## cubic PtPS [#198]
LDA results
density of states within about 0.4 eV of the Fermi level: 0.489 states/eV per atom

## LaRhIn2 [Cmcm], (001) surface, 4.0 Å film
HSE06 results
remark: doubtful: it includes the strain energy of another functional's geometry
surface energy: 1.3 J/m2

## hexagonal Nb<sub>4</sub>AuSiC<sub>2</sub> [#187]
PBEsol results
volume: 14 Å³/atom

## In4As3Sb [Pmm2], Ge substituting for In (next to 4 As), 1 in 16
HSE06 results
computed gap between filled and empty levels: 0.000 eV

## orthorhombic KNaPdSe<sub>2</sub> [#36]
PBEsol results
remark: without LO-TO splitting
highest zone-center phonon frequency: 240 cm-1

## monoclinic AuAlS<sub>2</sub> [#15], (001)-oriented surface, thickness t = 5.8 Å
mTASK results
electron affinity: 2.4 eV

## 2H-WTe<sub>2</sub>, Y<sub>W</sub>, 1 out of 8
HLE17 results
largest spin moment on one atom: 0.333 μB

## monoclinic Bi<sub>2</sub>Sb<sub>4</sub>Se<sub>4</sub>Te<sub>5</sub> [#8], 2D sheet, 2L
HISS results
computed band gap: 0.6 eV